Calculated properties

LaHgSbS (R-3m), -2.4% equibiaxial strain in (0001) by PET-OMat-S+D3(BJ) (machine-learned potential) => mean atomic volume 27.3 Å³ per atom
Pb3ZnSe3Te (Pm) by DFT (r2SCAN) => computed minimum direct energy gap 1.457 eV
CrPt6Cu (Fm-3m) by DFT (PBEsol) (remark: doubtful) => net magnetization 0.26 μ_B/atom
UAgSb2 (P4/nmm) by hybrid DFT (HSE06) => computed energy band gap 0.00 eV
Ti4Pd2Si3Ge (Amm2) by LAK (remark: doubtful: it includes the strain energy of another functional's geometry) => formation enthalpy -0.65 eV/atom
La3Mg4Lu (P4/mmm) by hybrid DFT (HSE06) => mean atomic volume 30.2 Å³ per atom
Ag4Co (Ibam), uniaxial [100] strain of +1.5% by hybrid DFT (HSE06) => net magnetization 0.42 μ_B/atom
BaMg2Si2O7 (C2/c), +2% uniaxial strain along [100], other dimensions held by DFT (r2SCAN) => harmonic average of the effective mass of holes over crystal directions 5.224 m₀, strain energy per atom 1.473 meV atom⁻¹, uniaxial stress (tension positive) 1.719 GPa
scheelite-type BaWO4 (I41/a), +2.25% shear strain between [001] and [110] by DFT (r2SCAN) (remark: doubtful) => harmonic average of the effective mass of holes over crystal directions 3.056 m₀
Y3Co2Zn (P4/mmm) by DFT (r2SCAN) => formation enthalpy -0.23 eV/atom
Sn3Se4Te2 (P3m1), at 3 GPa by rev-vdW-DF2 => mean atomic volume 26.5 Å³ per atom
Au2Ag2In (C2/c) by DFT (r2SCAN) => unit-cell edge length a 9.825 Å, lattice parameter b 5.224 Å, c 7.739 Å, ρ 13.23 g/cc, mean nearest-neighbor separation 2.873 Å, lattice angle β of the conventional cell 113.7 degrees
ScNiZnAl (F-43m) by r²SCAN+rVV10 => mean atomic volume 14.5 Å³ per atom
Co2NiAgAl4 (Pmm2) by DFT (r2SCAN) => net magnetization 0.22 μ_B/atom
Ni3PtPd3Al (C2/c) by DFT (PBEsol) => net magnetization 0.21 μ_B/atom
TaAu3 (Pmmn) by PET-OMat-S (machine-learned potential) => mean atomic volume 17.7 Å³ per atom